First-principles data

Compound & Symmetry & System & Method & Remark & Result \\
\hline
LaZrN2 & R-3m & C substituting for N, 1 in 14 & r2SCAN & - & substitution energy E_sub 2.51 eV \\
Pt3HfS8 & C2/m, #12 & two-dimensional (2D) nanosheet, 2 monolayers & HISS & - & E_vac − E_CBM 4.89 eV \\
Zr4Hf4C7N & Cm, #8 & neutral missing carbon atom (site 3 of 7), 48-atom simulation cell & BEEF-vdW & - & electronic density of states near the Fermi level (within about 0.4 eV) 0.203 states/eV per atom \\
ZnSiO3 & Pnma & neutral O vacancy (4-fold site), 40-atom cell, from the pure elements & HSE06 & doubtful: it includes the strain energy of another functional's geometry & formation energy E_f 5.78 eV \\